Computed values

crystal & space group & system & method & remark & result \\
\hline
Co$_4$Ca$_4$SiGeN$_2$ & No. 12 & - & MACE-MPA-0 (machine-learned potential) & - & energy of formation -0.58 eV per atom \\
AuSc & - & (110) slab, ≈14 Å thick, Sc → Mn substitution at the outermost Sc sites & r²SCAN & - & net moment 0.77 μB per atom \\
Ga$_3$FeMg$_2$ & No. 63 & - & r²SCAN & - & lattice constant a 5.375 Å; lattice constant b 8.576 Å; lattice constant c 8.463 Å; density 5.340 g/cm³; mean distance to the nearest neighbour 2.621 Å; shortest distance between two atoms 2.499 Å \\
Ni$_5$Rh$_3$ & No. 119 & - & r²SCAN & - & lattice constant a 3.621 Å; lattice constant c 14.67 Å \\
Pd6Zn2B & Fm-3m & (111) surface, 9.1 Å film & r²SCAN & doubtful & density of states within about 0.2 eV of the Fermi level 0.233 states/eV per atom \\
GaCaI$_3$ & No. 12 & neutral Ca vacancy, pure-element reservoirs, 30-atom supercell & MACE-MPA-0 (machine-learned potential) & - & defect formation energy 4.53 eV \\
ordered SrS$_{0.25}$Se$_{0.75}$ & No. 13 & Sb replacing Se (site 3 of 3), on 1 of 12 sublattice sites & PBEsol+D3(BJ) & doubtful: the moment doesn't fit the electron count, so bands are partly filled on this k-mesh & net spin moment of the cell 0.722 μB; largest spin moment on one atom 0.435 μB \\
Lu$_2$MgGe$_2$(100) surface & No. 127 & 14.1 Å thick film & BEEF-vdW & - & work function 3.42 eV \\
Sn$_2$Pb$_3$SeTe$_4$ & No. 44 & - & GGA-PBEsol & doubtful: the gap is so narrow that the bands may be inverted & hole mass (harmonic mean over directions) 0.085 m_e \\
Mo$_2$WSe$_3$Te$_3$ & No. 8 & 2D slab, 2-layer-thick film & vdW-DF-cx & doubtful & ionization potential 4.71 eV \\
ThSb & - & (110) slab, ≈11 Å thick, Th → Ce substitution at the outermost Th sites & GGA-PBEsol & - & net moment 0.22 μB per atom \\
Al$_2$Ru$_3$La$_5$ & No. 199 & Mn replacing Ru, on 1 of 12 sublattice sites & r²SCAN & - & largest spin moment on one atom 3.714 μB \\
Pt$_3$Ca$_4$(10$\bar{1}$1) surface & No. 166 & 8.3 Å thick film & HSE06 & - & calculated band gap 0.00 eV \\
Mg2Hg2TeSe3 & Pm & - & GLLB-SC & - & mean electron mass 0.13 electron masses \\
delafossite CuYO$_2$ & No. 166 & Hf replacing Cu, on 1 of 7 sublattice sites & r2SCAN+rVV10 & - & substitution energy -0.58 eV \\
YPdBC & - & (100) film, about 9 Å thick (on the ordered crystal's own axes), with Cu for the outermost Pd & AM05 & - & density of states within about 0.2 eV of the Fermi level 0.291 states/eV per atom \\